Simulation summary

crystal	system	theory	remark	result
the reactant complex of the gas-phase reaction MoO2(acac)2 + cyclo[NHSiH2NHSiH2] → MoO2(NHSiH2NHSiH2OC(CH3)(CHC(O)(CH3)))(acac)	singlet; second reactant: a molecular model of a silazane ring of two Si; surface modeled: silicon nitride; acac: acetylacetonate	ωB97X-D3(BJ)	-	Si-O bond distance (bond that forms during the reaction) 3.28 Å; bond order (Mayer) of the Si–O bond formed on going from reactants to products 0.00
third transition state in the aqueous cleavage of the Si-O bond of Si(OH)3-OH by acid hydrolysis with H3O⁺	6 further explicit waters, etchant at 1 mol/L, associative path; at this point: Si-O breaks	B3LYP-D4/C-PCM	-	Si-O bond distance (bond to the leaving group) 2.346 Å; magnitude of the imaginary vibrational frequency 144 cm⁻¹
second transition state in the aqueous cleavage of the Si-O bond of Si(OSi(OH)3)F2-OSi(OH)3 (a cluster model of SiO2) by HF2⁻	3 further explicit waters, etchant at 1 mol/L, associative path; at this point: Si-F forms and H transfer	B3LYP-D4/C-PCM	-	Si-O bond distance (bond to the leaving group) 1.685 Å; magnitude of the imaginary vibrational frequency 130 cm⁻¹; length of the forming Si–F bond 2.182 Å; angle between the forming bond and the leaving-group bond 177 degrees
intermediate, Si-O cleavage in Si(CH3)(OH)2-OSiH3 by OH⁻ (aq), low-k OSG cluster model	2 further explicit waters, etchant at 1 mol/L, associative path; at this point: adduct	B3LYP-D4/C-PCM	-	Si-O bond distance (bond to the leaving group) 1.832 Å
aqueous SiF3-OAl(OH)3⁻	before any attack on the bond shown by the dash	B3LYP-D4/C-PCM	continuum solvation is poor at so high a charge	Si-O bond distance (bond to the leaving group) 1.558 Å
fourth transition state in the aqueous cleavage of the Si-O bond of Si(OSiH3)F2-OSiH3 (a cluster model of SiO2) by HF2⁻	6 further explicit waters, etchant at 1 mol/L, associative path; at this point: Si-O breaks	B3LYP-D4/C-PCM	-	Si-O bond distance (bond to the leaving group) 2.796 Å; magnitude of the imaginary vibrational frequency 57 cm⁻¹
second activated complex formed as HF splits the silicon–oxygen bond of Si(OH)F2-OSiH3 (a cluster mimicking SiO2) in aqueous solution	2 further explicit waters, etchant at 1 mol/L, associative path; at this point: H transfer	B3LYP-D4/C-PCM	-	Si-O bond distance (bond to the leaving group) 1.821 Å; magnitude of the imaginary vibrational frequency 446 cm⁻¹
the first transition state in the aqueous cleavage of the Si-O bond of Si(OH)2F-OSi(OH)3 (a cluster model of SiO2) by HF2⁻	no further explicit waters, etchant at 1 mol/L, associative path; at this point: Si-F forms	B3LYP-D4/C-PCM	-	Si-O bond distance (bond to the leaving group) 1.631 Å; magnitude of the imaginary vibrational frequency 165 cm⁻¹; length of the forming Si–F bond 2.155 Å; angle between the forming bond and the leaving-group bond 86 degrees